Simulation summary

formula; system; theory; remark; result
surface reaction MoOCl₄_ads → MoCl₄_ads + O_ads on Mo(110) with 7.1 × 10¹⁴ cm⁻² of preadsorbed CH₃; cell cross-section 1.12 nm^2; RPBE//rev-vdW-DF2; "the barrier may be too high, as the path starts above the reactants' lowest state; the layer rearranges into a higher form than its reference, and a lower one may exist; any barrier to entering the layer is left out"; transition-state energy relative to the gas-phase reactant 0.88 eV
reaction Ti(C6H6)2* → Ti(cyclo[CCHCHCHCHCH])(C6H6)* + H* on Si-terminated C54-TiSi2(111) precovered with 13.2 H per nm²; cell cross-section 1.82 nm^2; r2SCAN+rVV10//rev-vdW-DF2; "the same calculation in rev-vdW-DF2 missed its lab check on clean surfaces' barriers; the layer has a lower arrangement that the search missed; the surface itself rearranges; counts from the reactant's rearranged layer; the search may have missed a lower arrangement of the layer; may include a further rebuilding of the surface; any barrier to entering the layer is left out"; transition-state energy relative to the gas-phase reactant 0.23 eV
decomposition of surface-bound HCOOH to surface-bound COOH and H on Ru(0001) with 11.8 coadsorbed F atoms per nm²; cell cross-section 1.02 nm^2; r2SCAN+rVV10//rev-vdW-DF2; "the same calculation in rev-vdW-DF2 missed its lab check on clean surfaces' barriers; any barrier to entering the layer is left out"; transition-state energy relative to the gas-phase reactant 0.00 eV
reaction Rh(CH₂CHCH₂)(CO)₂* → Rh(CH₂CHCH)(CO)₂* + H* on Si-terminated MnP-type RhSi(011) (axes b < a < c) precovered with 20.2 Rh per nm²; cell cross-section 1.58 nm^2; r2SCAN+rVV10//rev-vdW-DF2; "the same calculation in rev-vdW-DF2 missed its lab check on clean surfaces' barriers; the barrier may be too high, as the path starts above the reactants' lowest state"; transition-state energy relative to the gas-phase reactant -4.30 eV
dissociation of adsorbed SiH₂I₂ into adsorbed SiHI₂ and H on Co/Si-terminated CoSi(100) with 8.5 preadsorbed Cl atoms per nm²; cell cross-section 1.17 nm^2; optB88-vdW//rev-vdW-DF2; "the same calculation in rev-vdW-DF2 missed its lab check on clean surfaces' barriers; the layer rearranges into a higher form than its reference, and a lower one may exist"; transition-state energy relative to the gas-phase reactant 1.64 eV
reaction Zn(C2H5)2* → Zn(C2H5)* + C2H5* on Ir(111) precovered with 2.5 Me-amd per nm²; 1.61 nm² cell, Me-amd: N,N'-dimethylacetamidinate; rev-vdW-DF2; "this method missed its lab check on clean surfaces' barriers; the saddle is mainly another motion than the bond's breaking"; transition-state energy relative to the gas-phase reactant -1.09 eV
reaction Rh(EtCp)(cod)* → Rh(EtCp)* + cod* on Rh(111) precovered with 7.6 O per nm²; 1.57 nm² cell, cod: 1,5-cyclooctadiene; rev-vdW-DF2; "this method missed its lab check on clean surfaces' barriers; the layer has a lower arrangement that the search missed; the search may have missed a lower arrangement of the layer; the path may rise further; only an estimate, as no saddle converged"; transition-state energy relative to the gas-phase reactant 0.01 eV
the reaction Ru(C6H6)(chd)* → Ru(cyclo[CCHCHCHCHCH])(chd)* + H* on Al-terminated RuAl(100) precovered with 1.2 chd per nm²; 1.61 nm² cell, chd: 1,3-cyclohexadiene; r2SCAN+rVV10//rev-vdW-DF2; "the same calculation in rev-vdW-DF2 missed its lab check on clean surfaces' barriers; the barrier may be too low, as DFT didn't follow the whole path; any barrier to entering the layer is left out"; transition-state energy relative to the gas-phase reactant 0.09 eV
reaction Pt(CH3)2(CO)2* → Pt(CH2)(CH3)(CO)2* + H* on Si-terminated PtSi(011) (axes b < a < c) precovered with 2.5 H per nm²; cell cross-section 1.58 nm^2; optB88-vdW//rev-vdW-DF2; the same calculation in rev-vdW-DF2 missed its lab check on clean surfaces' barriers; "transition-state energy relative to the gas-phase reactant 0.04 eV; transition-state energy relative to that on the clean surface, both referenced to the gas phase 0.72 eV"
decomposition of adsorbed SiI₃N(C(CH₃)(NCH(CH₃)₂))(CH(CH₃)₂) to adsorbed SiI₂N(C(CH₃)(NCH(CH₃)₂))(CH(CH₃)₂) and an adsorbed iodine atom on the Co/Si-terminated (110) surface of CoSi₂; -; optB88-vdW//rev-vdW-DF2; "the same calculation in rev-vdW-DF2 missed its lab check; further bonds break past the saddle"; transition-state energy relative to the gas-phase reactant -0.73 eV
the reaction Si3H8* → SiH3SiH2SiH2* + H* on Ni-terminated δ-Ni2Si(100) (axes b < a < c) precovered with 2.9 PF3 per nm²; 1.05 nm² cell; optB88-vdW//rev-vdW-DF2; "the same calculation in rev-vdW-DF2 missed its lab check on clean surfaces' barriers; the layer rearranges into a higher form than its reference, and a lower one may exist"; "transition-state energy relative to the gas-phase reactant -2.84 eV; transition-state energy relative to that on the clean surface, both referenced to the gas phase 0.34 eV"
the reaction SiCl4* → SiCl3* + Cl* on Si-terminated NbSi2(10-12) precovered with 16.9 Nb per nm²; 1.53 nm² cell; rev-vdW-DF2; "this method missed its lab check on clean surfaces' barriers; the surface itself rearranges; the layer rearranges into a lower form than its reference; the layer is metastable; only an estimate, as no saddle converged; a reactant or product has no intact minimum"; "transition-state energy relative to the gas-phase reactant -0.84 eV; transition-state energy relative to that on the clean surface, both referenced to the gas phase -0.88 eV"
reaction SiCl₄* → SiCl₃* + Cl* on Si-terminated Mo₃Si(110) precovered with 3.0 CO per nm²; cell cross-section 1.35 nm^2; optB88-vdW//rev-vdW-DF2; "the same calculation in rev-vdW-DF2 missed its lab check on clean surfaces' barriers; any barrier to entering the layer is left out; DFT didn't follow the whole path"; transition-state energy relative to the gas-phase reactant -0.19 eV
bond scission in AlH(CH₃)₂* to give AlH(CH₃)* and CH₃* on Al-terminated Al₃Ti(110) with a pre-existing Br adlayer of 8.6 atoms per nm²; cell cross-section 1.4 nm^2; optB88-vdW//rev-vdW-DF2; "the same calculation in rev-vdW-DF2 missed its lab check on clean surfaces' barriers; the layer has a lower arrangement that the search missed; the barrier may be far too high, as the path may not begin at the reactant's lowest pose; the surface itself rearranges; counts from the reactant's rearranged layer; may include a further rebuilding of the surface; only an estimate, as no saddle converged"; transition-state energy relative to the gas-phase reactant 0.44 eV
the reaction Mo(CO)6* → Mo(CO)5* + CO* on Si-terminated tetragonal MoSi2(112) precovered with 19.4 Mo per nm²; 1.65 nm² cell; optB88-vdW//rev-vdW-DF2; "the same calculation in rev-vdW-DF2 missed its lab check on clean surfaces' barriers; only an estimate, as no saddle converged"; transition-state energy relative to the gas-phase reactant -4.93 eV
reaction AlH(CH₃)₂* → Al(CH₃)₂* + H* on Al-terminated Al₃Ta(110) precovered with 8.6 CH₃ per nm²; cell cross-section 1.4 nm^2; rev-vdW-DF2; "this method missed its lab check on clean surfaces' barriers; the layer has a lower arrangement that the search missed; the layer rearranges into a higher form than its reference, and a lower one may exist"; transition-state energy relative to the gas-phase reactant 0.94 eV